Simulation summary

Compound  Space group  System  Functional  Remark  Surface energy [J/m²]
YLaGe$_3$(001) surface  Cmcm, orthorhombic  8.0 Å thick film  HSE06  doubtful: it includes the strain energy of another functional's geometry  0.91
Pt$_5$Co$_4$Fe(110) surface  Pmmm, orthorhombic  6.5 Å thick film  PBEsol  -  2.06
Rh$_5$Mg$_4$Ge(110) surface  P4/mmm, tetragonal  6.5 Å thick film  BLYP  doubtful: it includes the strain energy of another functional's geometry  1.12
D019 Ti3Sn  P63/mmc  (10-11) surface, 3.4 Å film  r2SCAN+SOC  -  1.94
2H-AlCuO$_2$(10$\bar{1}$0) surface  P6$_3$/mmc, hexagonal  9.9 Å thick film  r²SCAN  -  1.15
PbMg$_2$F$_6$(11$\bar{2}$0) surface  P$\bar{3}$1m, trigonal  10.6 Å thick film  LDA  doubtful: it includes the strain energy of another functional's geometry  0.79
FeCuCa$_2$O$_3$Se(100) surface  P4/nmm, tetragonal  7.6 Å thick film  HSE06  doubtful: it includes the strain energy of another functional's geometry  0.78
IrSbTe(001) surface  P2$_1$3, cubic  9.6 Å thick film  r²SCAN  -  1.05
SrSeO$_3$(100) surface  Pnma, orthorhombic  18.7 Å thick film  TM  doubtful: it includes the strain energy of another functional's geometry  0.40
Sn$_2$Au$_2$Pd(001) surface  C2/c, monoclinic  9.8 Å thick film  HISS  doubtful: it includes the strain energy of another functional's geometry  0.82
CuAu$_2$Sc$_3$(110) surface  P4/mmm, tetragonal  4.7 Å thick film  r²SCAN  -  1.25
MoTiN(100) surface  P4/nmm, tetragonal  7.6 Å thick film  r²SCAN  -  2.77